When the reaction O-H* + ZrCp(NMe2)3 → O-Zr(C5H5)(NMe2)2* + HNMe2 (first ligand exchange) on amorphous HfO2 with 6.7 OH per nm² (1.19 nm² cell) is calculated with r2SCAN+rVV10 (remark: this method missed its lab check on barriers; a barrierless path may exist; one patch of a glass that a learned potential made; other bonds change too; the path ends above the lowest product, and the step's own rise may be far lower), the E_a,overall incl. desorption (largest energy increase from any state to a later one) is 0.63 eV.